{"compound": "CCHC(C)CHCHCC on the (0001) surface of ruthenium", "method": "rev-vdW-DF2", "Bader net charge Q_ads [e]": -1.75, "adsorbate-induced work function change, one adsorbate per 1.02 nm² [eV]": -0.62, "highest harmonic vibrational frequency of the adsorbate [cm⁻¹]": 3062}
{"compound": "NF3 adsorbed on hydroxylated monoclinic HfO2(-111), with 2.3 terminal OH and 2.3 bridging OH per nm²", "system": "coverage 0.76 per nm², intact", "method": "r²SCAN+rVV10", "remark": "at best metastable, as a reacted form is lower in r2SCAN+rVV10", "sum of the net atomic Bader charges over the adsorbate [e]": -0.01, "adsorbate-induced shift of the vacuum level [eV]": -0.10}